Computed values

We ran LDA on cubic perovskite lead titanate (relaxed from Pmmm) and found that its enthalpy of formation is -2.57 eV/atom. As measured, PbTiO3 (distorted CaTiO3 type, P4mm) has a formation enthalpy of -2.485 eV/atom (298 K).

When GeSiO4 (Cmmm) is calculated with r²SCAN+D3(BJ), the enthalpy of formation is -2.38 eV/atom.